DFT results

Au5Ag6Cu (Immm), (001) surface, 6.0 Å film
functional: PET-OMat-S (machine-learned potential)
surface energy γ: 0.83 J/m2

Pd5PtGe8 (P2/m)
functional: MACE-MPA-0 (machine-learned potential)
highest Γ-point phonon frequency of the simulation cell: 217.0 cm^-1
formation energy referenced to the R3̄m phases of Pt₃Ge₄ and Pd₃Ge₄: -0.004 meV per atom

VNbY₂O₈ (I4̄m2)
functional: PET-MAD-S 1.6 (machine-learned potential)
Hill shear modulus: 47.70 GPa
Hill Young's modulus E_H: 127.7 GPa
highest Γ-point phonon frequency of the simulation cell: 898.2 cm^-1
formation energy referenced to the I41/amd phases of YVO₄ and YNbO₄: 0.693 meV per atom
Poisson's ratio from the Hill-averaged bulk and shear moduli: 0.339
longitudinal wave velocity of the polycrystalline aggregate: 6.618 km/s

ZnHg₂SeTe₂ (P3m1), neutral V_{Se}, 24-atom cell, from the pure elements
functional: optB88-vdW
remark: doubtful: it includes the strain energy of another functional's geometry
E_f: 1.09 eV